Simulation summary

When the reaction TaCp(NH)* + H* → Ta(NH)* + CpH* on N-terminated ε-TaN(10-11) is calculated with rev-vdW-DF2 (remark: the saddle has no imaginary mode on a rigid slab; the surface itself rearranges; the saddle is only one stage's, and another may be higher; DFT didn't follow the whole path; the saddle is mainly another motion than the bond's breaking), the length of the breaking Ta-C bond in the transition state is 3.42 Å, the transition-state C–H distance for the bond being formed is 1.10 Å, the q_Bader(ads) at the TS is -0.23 e and the zero-point energy correction to the forward activation energy is 0.07 eV.
We ran HSE06 on r2SCAN geometries on a Zn atom (bonded to 4 O; to 5 O without the defect; 2.23 Å from the defect) at an O vacancy holding one H (charge -1; as H on metal; the missing O was bonded to 2 Ga and 2 Zn; nearest metals Zn at 1.6 Å, Ga at 1.8 Å, Ga at 2.1 Å, Zn at 2.2 Å and Ga at 3.2 Å) in amorphous Ga-Zn oxide (Ga:Zn = 5:1) (remark: such values missed their lab check; a learned potential made the glass; metals trap two of the electrons) and found that its C_Q (e²qQ/h) of ⁶⁷Zn is -20.9 MHz.
We ran HSE06 on As vacancy close to the In0.5Ga0.5As(110)/Al2O3 interface (3.1 Å into the In0.5Ga0.5As from interface 1, the upper (110) face of In0.5Ga0.5As against Al2O3, at a site bonded to 2 Ga + 2 In) (remark: one site in one model; one charge is only metastable; includes a wider rearrangement of the stack; not converged with the cell's size; this method missed its lab check; includes rebonding) and found that its optical (vertical) defect level for charge -2 → -3, referenced to the valence band edge of In0.5Ga0.5As is 1.24 eV, its E_rel (q: -2 → -3, after the vertical transition) is 0.23 eV and its offset ΔQ of the potential energy minima in the configuration coordinate diagram, -2/-3 is 4.6 amu^½ Å.
When the band of the symmetric Si-C stretch of CH3 bonded to Si (one mode per cell) at the reacting site after the step SiMe3(NMe2) → SiMe3* + NMe2* on bare Al(111) (1.1 nm² cell) is calculated with rev-vdW-DF2 (remark: not checked against measurements; the product may have lower forms), the out-of-plane IR intensity per cell is 7.9 km/mol.
We ran r2SCAN (VASP) on interstitial He at the coherent twin boundary on (111) in BP (space group F-43m) (a rotation twin, charge 0, relative to its lowest site in the bulk) (remark: not checked against measurements) and found that its segregation energy at a site with 3 boron and 3 phosphorus neighbours, 0.0 Å from the fault centre is -0.578 eV, its site energy at 4.9 Å from the fault center toward the cation face, next to 4 B is 0.004 eV, its site energy E_site for a position adjacent to 4 P and offset 7.5 Å from the middle of the fault toward the anion-polar face is 0.202 eV and its site energy at 8.2 Å from the fault center toward the cation face, next to 4 P is 0.202 eV.
We ran r2SCAN+rVV10//rev-vdW-DF2 on SiH2Cl2* on Si-terminated C54-TiSi2(111) with 1.7 preadsorbed C6H6* per nm² (1.82 nm² cell) (remark: the same calculation in rev-vdW-DF2 missed its lab check on clean surfaces; it may split as it lands) and found that its Ead (negative = bound) is -0.67 eV.
When a Ga atom (bonded to 4 N at 1.85 to 1.99 Å; 2.5 Å from the defect's centre; 1.6 Å into the GaN from the interface at the N face (000-1) of GaN) at a Si dangling bond (backed by three N) (charge +1; 0.6 Å into the amorphous Si3N4 from the interface at the N face (000-1) of GaN) in a stack of Si3N4 on the polar faces of GaN is calculated with HSE06 (remark: one small model of the interface), the Ga IAO charge (ground state) is 0.84 e.
We ran PBEsol on the band of the Si-O stretch of OH bonded to Ru and Si (one mode per cell) at the reacting site after the step O-Ru(C5H5)* + H2O → O-Ru(OH)* + CpH (earlier: RuCp2 binds at O-H and loses Cp as CpH) on α-cristobalite SiO2(101) with 4.9 single silanols per nm² (1.6 nm² cell) (remark: the product may have lower forms) and found that its mean bond distance of the stretching bonds is 1.677 Å.
When N on O's site next to N on O's site in cubic Y2O3 (space group Ia-3) (charge +3, C1 symmetry, local vibrational mode: the only one, mainly a stretch of N-N) is calculated with r2SCAN, the fraction of the mode's kinetic energy on the other of the two defect N atoms is 0.50, the fraction of the mode's kinetic energy on one of the two N atoms of the defect is 0.50 and the angle between ⟨110⟩ and the displacement of the other of the two N atoms in the defect is 10 °.
When interstitial H near the interface of amorphous Al2O3 on bixbyite In2O3(001) (1.3 Å into the bixbyite In2O3 from interface 2, bonded to 1 O at charge +1, bonded to 1 In at charge -1, Fermi level at the VBM of bixbyite In2O3, against H2 molecules) is calculated with HSE06 (remark: one site in one model; not checked against measurements), the E_form(q = +1) is -2.97 eV.
When an H atom (neighbours Ga at 1.63 Å (which has 3 O), Zn at 1.87 Å (3 O); nearest O at 2.77 and 2.81 Å) at an O vacancy holding one H (charge 0; as H on metal; the missing O was bonded to 2 Ga and 1 Zn; nearest metals Zn at 1.7 Å, Ga at 1.8 Å, Ga at 2.2 Å, Zn at 3.8 Å and Zn at 3.8 Å) in gallium zinc oxide (amorphous, 2 Ga per 1 Zn) is calculated with HSE06 on r2SCAN geometries (remark: a learned potential made the glass; the structure isn't a minimum in HSE06; it may ionize in a larger cell; this form is never the stable one in HSE06), the s-orbital spin population in the atom's PAW sphere is 0.007 electrons.
We ran harmonic transition-state theory on optB88-vdW//rev-vdW-DF2 on the surface reaction MoF5(ads) + H(ads) → MoF4(ads) + HF(ads) on Mo(110) bearing 10.7 preadsorbed H per nm² (1.12 nm² cell) (remark: the same calculation in rev-vdW-DF2 missed its lab check on clean surfaces' barriers; an adsorbed state may be short-lived; only an estimate, as no saddle converged; may be too fast, as any rise to the separated fragments isn't counted) and found that its log₁₀(k1/s⁻¹), forward step, per site with θ = 1 for each adsorbed reactant, T = 200 °C is -4.0, its log₁₀(k1/s⁻¹), forward step, per site with θ = 1 for each adsorbed reactant, T = 300 °C is -0.8 and its log₁₀(k1/s⁻¹), forward step, per site with θ = 1 for each adsorbed reactant, T = 400 °C is 1.5.
When the N_O-v_O associate in alpha-Al2O3 (space group R-3c, rhombohedral) (net spin 1 μB at charge +2 and 0 μB at charge +1, in a metastable form at charge +2) is calculated with HISS, the generalized coordinate change ΔQ, charge states +2/+1 is 1.69 amu^½ Å and the peak atomic displacement for the +2/+1 charge-state pair is 0.15 Å.
We ran G0W0@ωB97X-D3(BJ)//ωB97X-D3(BJ) on gaseous Rh(Me-amd)(C2H4) (name: (N,N'-dimethylacetamidinato)(ethylene)rhodium) (remark: not checked against measurements) and found that its binding energy of occupied level 13, counted from the highest, with levels of like energy grouped is 14.8 eV, its binding energy of occupied level 14, counted from the highest, with levels of like energy grouped is 15.5 eV, its binding energy of occupied level 15, counted from the highest, with levels of like energy grouped is 16.2 eV, its binding energy of occupied level 16, counted from the highest, with levels of like energy grouped is 17.3 eV, its binding energy of occupied level 17, counted from the highest, with levels of like energy grouped is 18.9 eV and its binding energy of occupied level 18, counted from the highest, with levels of like energy grouped is 21.1 eV.
We ran PBEsol on Gd,Ti-codoped polar orthorhombic (Pca2_1) Hf0.5Zr0.5O2 with Gd on 6.25% and Ti on 3.12% of the cation sites and compensating vacancies on 1.56% of the O sites (stress-free, one quasi-random Zr15Hf14Gd2TiO63 cell, single domain, axis 1 the long one and 3 along the polarization as counted from fluorite) (remark: not checked against measurements) and found that its elastic constant C11 is 349 GPa, its elastic constant C22 is 371 GPa, its elastic constant C33 is 371 GPa, its elastic constant C23 is 128 GPa, its elastic constant C13 is 115 GPa and its elastic constant C12 is 142 GPa.
We ran r2SCAN on WSi2 (C11b) (211) twin boundary with Mo on Si sites (substituting for Si 0.7 Å from the boundary plane, one solute atom per 0.85 nm²) (remark: not checked against measurements) and found that its segregation energy E_seg (zero: solute substituting in bulk WSi2, negative: bound) is -1.89 eV.
We ran HSE06 on r2SCAN geometries on Al dopant on the Si lattice site at the Shockley partial with 90° between its line and Burgers vector in Si (space group Fd-3m, cubic) (Burgers vector 1/6⟨112⟩, line along ⟨110⟩, glide plane (111), core structure: glide set, with the single-period reconstruction, one defect per 15.4 Å of line) (remark: the same calculation in r2SCAN missed its lab check) and found that its binding energy to the dislocation (positive = attractive) at a Fermi level 0.1 eV above the VBM is 0.54 eV and its binding energy to the dislocation (positive = attractive) at a Fermi level 0.98 eV above the VBM is 0.48 eV.
When the Si_As defect in ordered Ga0.875Al0.125As (space group F-43m, cubic) (an ordered alloy, on the 16e site with 4 Ga neighbours at a mean 2.46 Å) is calculated with r2SCAN with HSE06 band edges (remark: this method missed its lab check), the maximum stable charge state is 0.00 e and the lowest value of q among the stable charge states is -1 e.
When Ta on Hf's site near the interface of amorphous HfO2 on amorphous SiO2 (0.1 Å into the amorphous HfO2 from interface 2, at a site bonded to 7 O) is calculated with HSE06 (remark: one site in one model; a metastable level; includes a wider rearrangement of the stack; this method missed its lab check; includes rebonding), the energy of the vertical -1 → 0 charge transition level measured from the valence band edge of amorphous HfO2 is 1.68 eV, the E_rel (q: -1 → 0, after the vertical transition) is 2.28 eV and the offset ΔQ of the potential energy minima in the configuration coordinate diagram, 0/-1 is 16.2 amu^½ Å.
When the aqueous conversion of [Te(C6H6O7)(OH)2(H2O)] (distorted octahedral, singlet, ligand bound by 1 alcohol O and 2 carboxyl O, protonated at carboxyl O ×2) to [Te(C6H6O7)(OH)2] (square pyramidal, singlet, ligand bound by 1 alcohol O and 2 carboxyl O, protonated at carboxyl O ×2) (balanced by liquid water; ligand, in any protonation state: citrate) is calculated with PBE0-D3(BJ)/SMD//B3LYP-D4 with no outer waters (remark: not checked against measurements), the standard Gibbs free energy change at 25 °C is -16.9 kJ/mol.
When the Mg_Ga-N_P associate in cubic GaP (charge -1, C3v symmetry) is calculated with HSE06 at r2SCAN's lattice, the average N–Ga bond length (3 bonds of the defect N, 64-site supercell, single k-point) is 2.005 Å and the Mg–N bond length at the defect (64-site supercell, single k-point) is 2.115 Å.
We ran HSE06 at r2SCAN's lattice on the Zr_La-O_i associate in hexagonal La2O3 (charge +2, at a 6-fold site of O, C1 symmetry, local vibrational mode: the only one found about its light atoms, mainly a stretch of O-O) (remark: its lab check passed, but had no case like this) and found that its harmonic frequency is 1206 cm-1.
When Cu replacing Ni at the coincidence interface joining the Si-terminated (111) face of NiSi2 to the Ti-terminated (111) face of TiN (one solute atom per 0.88 nm², matched at 7:12 surface cells, rotated by 10.9°, TiN strained by -2.8% and -2.8%) is calculated with RPBE (remark: the same calculation in r2SCAN missed its lab check; an idealized interface, with no sites tried inside the TiN; the conductor would break within itself first), the Rice-Wang embrittlement energy per solute atom, signed negative for embrittlers and positive for cohesion enhancers, solute ending up on the TiN fracture surface is 0.94 eV.
We ran HSE06 on a regular Si-N bond near the interface of nitrided SiO2 on the polar faces of 4H-SiC (0.3 Å into the amorphous SiO2 from interface 1, the Si face, (0001), of 4H-SiC against nitrided SiO2, total charge 0, reaction: Si-N + NH3 → Si-NH2 + H-N) (remark: one path at one site in one model; more than one step, with one saddle converged; not checked against measurements) and found that its ETS − EIS is 3.11 eV and its reverse activation energy is 0.84 eV.